Computed values

1. NiVO4 (C2/c): r2SCAN meta-GGA density 4.35 g/cm³, energy above competing phases 61 meV/atom, cohesive energy 5.30 eV/atom
2. alpha-bismuth ferrite: r²SCAN+U+rVV10 density 8.42 g/cm³, energy above competing phases -6 meV/atom; vs measured: density 8.37 g/cm³
3. CrB-type YbSi (Cmcm, orthorhombic): r2SCAN meta-GGA density 7.67 g/cm³, energy above competing phases -41 meV/atom, cohesive energy 4.08 eV/atom, states at Fermi level 0.99 per eV per atom; vs measured: density 8.169 g/cm³ (X-ray)
4. RuIr5 (Cmmm): r2SCAN meta-GGA density 20.89 g/cm³, energy above competing phases -4 meV/atom, cohesive energy 7.02 eV/atom, states at Fermi level 0.76 per eV per atom
5. B2 AuCd (Pm-3m, cubic): r2SCAN meta-GGA density 13.64 g/cm³, energy above competing phases 5 meV/atom, cohesive energy 2.46 eV/atom, states at Fermi level 0.24 per eV per atom; vs measured: AuCd (trigonal, P31m): density 14.02 g/cm³ (298 K, X-ray density, X-ray diffraction)
6. barium praseodymium chromium fluoride (Ba8PrCr7F40) (P1, triclinic): r²SCAN+U density 4.88 g/cm³
7. calcium lanthanum tin oxide (CaLa2SnO6) (R3, rhombohedral): r2SCAN meta-GGA density 5.81 g/cm³, energy above competing phases 98 meV/atom, cohesive energy 6.05 eV/atom
8. Pb4GeTe5 (R-3m): r²SCAN+rVV10 density 7.86 g/cm³, energy above competing phases 26 meV/atom, cohesive energy 3.28 eV/atom
9. rhombohedral germanium telluride: r²SCAN+rVV10 density 6.11 g/cm³, energy above competing phases 24 meV/atom, cohesive energy 3.31 eV/atom; vs measured: density 6.19 g/cm³ (298 K), cohesive energy 589 kJ/mol (heats of formation)
10. Cu2SnSeS2 (Imm2): DFT (PBEsol) density 5.25 g/cm³, energy above competing phases 24 meV/atom, states at Fermi level 0.02 per eV per atom
11. TlMgCl3 (Pnma): r²SCAN+rVV10 density 4.62 g/cm³, energy above competing phases 11 meV/atom, cohesive energy 3.46 eV/atom
12. Bi2TeO6 (Cmce, orthorhombic): r²SCAN+rVV10 density 8.94 g/cm³, energy above competing phases 10 meV/atom, cohesive energy 4.06 eV/atom
13. ZrNiAl-type DyPdAl: r2SCAN meta-GGA density 8.33 g/cm³, energy above competing phases 12 meV/atom, states at Fermi level 0.67 per eV per atom
14. scandium tantalum germanide (Sc2Ta3Ge4) (P21/c, monoclinic): r2SCAN meta-GGA density 9.78 g/cm³, energy above competing phases -65 meV/atom, cohesive energy 5.96 eV/atom, states at Fermi level 0.39 per eV per atom
15. Ba2BeN2 (I4/mmm): r2SCAN meta-GGA density 5.06 g/cm³, energy above competing phases 23 meV/atom, cohesive energy 4.35 eV/atom
16. sodium calcium chloride (Na2Ca3Cl8) (R-3m, rhombohedral): r2SCAN meta-GGA density 2.03 g/cm³, energy above competing phases 18 meV/atom, cohesive energy 3.97 eV/atom
17. SrSc15Ge32 (Cm): r2SCAN meta-GGA density 5.67 g/cm³, energy above competing phases 60 meV/atom, cohesive energy 4.42 eV/atom, states at Fermi level 0.43 per eV per atom
18. Ta2Fe3Ge (P63/mmc): r2SCAN meta-GGA density 12.26 g/cm³, energy above competing phases -43 meV/atom, cohesive energy 5.85 eV/atom, states at Fermi level 0.90 per eV per atom
19. rubidium mercury antimonide (RbHgSb) (P63/mmc, hexagonal): r²SCAN+rVV10 density 6.26 g/cm³, energy above competing phases -67 meV/atom, cohesive energy 1.91 eV/atom, states at Fermi level 0.03 per eV per atom
20. Ti2CS (P63/mmc): r2SCAN meta-GGA density 4.66 g/cm³, energy above competing phases -55 meV/atom, cohesive energy 6.41 eV/atom, states at Fermi level 0.24 per eV per atom; vs measured: density 4.6 g/cm³ (polycrystal, spark plasma sintered)
21. Hf36In18CN18 (Cm, monoclinic), NM calculation: r2SCAN meta-GGA density 11.92 g/cm³, cohesive energy 6.13 eV/atom, states at Fermi level 0.328 per eV per atom
22. ordered Hg0.25Cd0.75Te (P-4m2, tetragonal): r²SCAN+rVV10 density 6.28 g/cm³, energy above competing phases 3 meV/atom, cohesive energy 2.27 eV/atom
23. Fe2GeO4 (Fd-3m): r²SCAN+U density 5.50 g/cm³, energy above competing phases -43 meV/atom; vs measured: density 5.51 g/cm³ (brunogeierite, calculated from X-ray cell)
24. Co-Al compound Co2Al9 (P21/c, monoclinic), NM calculation: r²SCAN+rVV10 density 3.72 g/cm³, cohesive energy 4.25 eV/atom, states at Fermi level 0.228 per eV per atom; vs measured: Co2Al9 (monoclinic, P21/c): density 3.67 g/cm³, cohesive energy 3.88 eV per atom (derived from measured formation enthalpy and elemental cohesive energies)
25. Ag2MgGeTe4 (I-42m, tetragonal): r²SCAN+rVV10 density 5.43 g/cm³, energy above competing phases 37 meV/atom, cohesive energy 3.06 eV/atom
26. TiCoBi (F-43m): r²SCAN+rVV10 density 9.88 g/cm³, energy above competing phases -17 meV/atom, cohesive energy 4.44 eV/atom
27. ZnAlSbS (R3m, rhombohedral): r2SCAN meta-GGA density 4.14 g/cm³, energy above competing phases 77 meV/atom, cohesive energy 3.19 eV/atom
28. Hg-Ga compound Hg12Ga (Im-3, cubic): r²SCAN+rVV10 density 12.92 g/cm³, cohesive energy 0.89 eV/atom, states at Fermi level 0.22 per eV per atom
29. magnesium aluminum germanide (MgAl2Ge2) (P-3m1, trigonal): r2SCAN meta-GGA density 3.77 g/cm³, energy above competing phases -31 meV/atom, states at Fermi level 0.09 per eV per atom
30. U3NbC4 (P2/c): r²SCAN+rVV10 density 12.65 g/cm³, energy above competing phases 25 meV/atom, cohesive energy 7.34 eV/atom, states at Fermi level 0.99 per eV per atom
31. silver zinc indium sulfide (Ag2ZnIn2S5) (Cm, monoclinic): r²SCAN+rVV10 density 4.82 g/cm³, energy above competing phases 20 meV/atom, cohesive energy 3.47 eV/atom
32. Sr3GeN3 (R-3, rhombohedral): r2SCAN meta-GGA density 4.73 g/cm³, energy above competing phases -2 meV/atom, cohesive energy 4.18 eV/atom